According to HSE06 ΔSCF on r2SCAN+rVV10 geometries, a C atom (in C12H33N4Zr; bonded to 3 H and C; one of 4 alike) of reacted Zr(NEtMe)4 (turned into C12H33N4Zr (with H from the slab, on Ga and O)) on amorphous InGaZnO4 with 6.9 OH per nm² (coverage 0.43 per nm²) (remark: not checked against measurements; one small patch, and a learned potential made the glass; the surface is metastable, as it has a lower form; other products may be lower) has a shift in C 1s core-electron binding energy from that of C bonded to 3 H and C in gas-phase Zr(NEtMe)4 of -0.52 eV. At the RPBE//r2SCAN+rVV10 level, the etch step (*NH)(*O)Si(OH)2 + H2O(g) + H2O(g) → (*O)Si(OH)3 + *NH2 + H2O(g) (H2O breaking the Si-N back bond, with a second H2O as the proton's relay; once the site has reacted with 1 H2O) on amorphous Si<sub>2</sub>N<sub>2</sub>O surface bearing 1.7 NH<sub>2</sub> groups, 3.4 OH groups and 3.4 NH groups per square nanometer (four-coordinate Si site, Si-O = 1.62/1.63/1.66 Å and Si-N = 1.71 Å in the initial state, 1.71 Å bond dissociates, 1.18 nm² periodic cell) (remark: not checked against measurements; one patch of a glass that a learned potential made; one site of one small amorphous model; the surface is metastable, as it has a lower form) shows a co-adsorption energy of the two reactant molecules (negative if bound) of -0.71 eV. At the r2SCAN ΔSCF on r2SCAN+rVV10 geometries level, a C atom (in CH3O2; bonded to 2 H and 2 O) of reacted HCOOH (turned into CH3O2 (with H from the slab, on Si)) on H-capped Si(110) with H bonded 1:1 to the top-layer Si atoms (θ = 0.80 nm⁻²) (remark: not checked against measurements; other products may be lower) shows a C 1s core-level shift relative to C bonded to H and 2 O in gas-phase HCOOH of -3.10 eV, an initial-state part of the C 1s BE shift, referenced to C bonded to H and 2 O in gaseous HCOOH of -0.76 eV and a final-state (screening) contribution to the C 1s binding-energy shift relative to C bonded to H and 2 O in gaseous HCOOH of -2.34 eV. At the LAK on r2SCAN geometries level, an O atom (bonded to 3 In and 1 Zn; 3.12 Å from the defect) at an O vacancy holding two H (charge +2; as one H on metal and a hydroxyl; the missing O was bonded to 3 In and 1 Zn; nearest metals Zn at 1.8 Å, In at 2.2 Å, In at 2.3 Å, In at 2.8 Å and In at 3.0 Å) in amorphous InZnO_x (In/Zn = 1/1) (remark: such values missed their lab check; a learned potential made the glass) shows a ¹⁷O quadrupole coupling constant (C_Q) of -2.94 MHz. At the rev-vdW-DF2//r2SCAN+rVV10 level, the ligand transfer F* + SnCl4 → Cl* + SnFCl3, which hands Cl to a top In atom (originally bonded to 3 O and 3 F) on fluorinated bixbyite In<sub>2</sub>O<sub>3</sub>(111) with 3.4 F/nm² (1.78 nm² supercell) (remark: r2SCAN+rVV10 missed its lab check on barriers; a higher saddle may lie on the way; the barrier may be largely the molecule's release from another site; the reagent may bind far more strongly at the surface's O) shows a barrier height measured from the adsorbed state of 1.26 eV and an effective activation energy E<sub>a</sub>,eff (largest uphill climb from any state to a later one, desorption included) of 1.40 eV. According to PBEsol ΔSCF on HSE06 geometries, an O atom (bonded to 3 Hf at 2.03 to 2.28 Å; 2.4 Å from the defect's centre; 2.8 Å into the amorphous HfO2 from the interface) at an O vacancy (charge 0; 2.7 Å into the amorphous HfO2 from the interface) in a stack of HfO2 on Si(001) (remark: atoms' shifts narrowly missed their lab check; one small model of the interface) has an O 1s core-level shift relative to the same atom in the defect-free structure of 0.11 eV, an initial-state part of the defect-induced O 1s BE shift (same atom, with vs. without the defect) of 0.23 eV and an O 1s chemical shift due to final-state effects, relative to the same atom in the defect-free system of -0.12 eV. At the LAK ΔSCF on r2SCAN geometries level, a hydroxyl's O at an O vacancy holding two H (charge +2) in amorphous indium gallium zinc oxide with an atomic ratio of In:Ga:Zn = 2:1:2 (remark: a learned potential made the glass; without the cell's charged background, about 0.2 eV higher per unit of positive charge; some sites aren't minima in HSE06; some sites include a lasting rearrangement of the glass) shows an O 1s XPS binding-energy shift from the element's mean in the defect-free film (7-site average) of 1.62 eV, an O 1s binding energy minus its mean over O atoms in the defect-free film, lowest of 7 sites of 1.15 eV and an O 1s core-level binding energy shift relative to the O average in the defect-free film (maximum over 7 sites) of 2.04 eV. At the PBE0-D3(BJ)//ωB97X-D3(BJ) level, an intermediate of the gas-phase protolysis TaI5 + (CH3)2NNH2 → Ta(CH3N(CH3)NH)I4 + HI (S = 0, reacting bonds present: only the original H-N and the newly formed Ta-N) (remark: not checked against measurements) shows a relative enthalpy at 298 K (vs. separated reactants) of -45.0 kJ mol⁻¹. According to optB86b-vdW on r2SCAN geometries, interstitial In in TiN (Fm-3m) (remark: not checked against measurements; it pushes an atom of Ti off its site) has a dissolution energy of In, referenced to bulk In of 14.38 eV. According to RPBE + harmonic transition-state theory on rescaled r2SCAN geometries and vibrations, an extra O atom in amorphous Ta50N32O18 (mean over cells, no tunneling) (remark: not checked against measurements; the glass itself settled at a site, which makes this unsure; a most stable site has a host atom moved to another place, and a lower one may have been missed; the chain of hops may not join up in DFT; exchange with the host's own atoms wasn't searched, and may be easier; for H in metallic glasses such barriers are mostly above the measured ones; a learned potential made the glass; may be off by several orders of magnitude) has a decadic logarithm of the 25 °C diffusion constant in m²/s of -45.0, a decadic logarithm of the 100 °C diffusion constant in m²/s of -37.2 and a decadic logarithm of the 400 °C diffusion constant in m²/s of -23.6. At the r2SCAN on HSE06 geometries level, interstitial F paired with Mg at the Si position in 4H-SiC (P6<sub>3</sub>mc, hexagonal) (4H polytype, charge 0, spin 1/2, on the quasi-cubic site of Si, about Cs symmetry, nucleus: Mg with 1 F at 1.79 Å, 4 C at 2.02 to 2.29 Å and 3 Si at 2.56 to 2.64 Å, part of the defect, 2.19 Å from the atom with the most spin) (remark: the isotropic part lacks core polarization) shows an isotropic part of the ²⁵Mg hyperfine tensor of 1.89 MHz and an anisotropic ²⁵Mg hyperfine coupling constant b (A∥ = a + 2b) of -2.88 MHz. According to r²SCAN, the recoil ejection of H2S from the surface of hydrogen-modified monolayer MoS<sub>2</sub> with 8.6 H per nm² (whole H<sub>2</sub>S group kicked along the outward surface normal, 1 S–Mo bond to the surface, group's S atom 0.66 Å below the topmost atom, 1.40 nm² cell, 0 K) (remark: not checked against measurements) has an unrelaxed binding energy of H<sub>2</sub>S (cost of removal as a neutral unit, all atoms fixed) of 0.43 eV.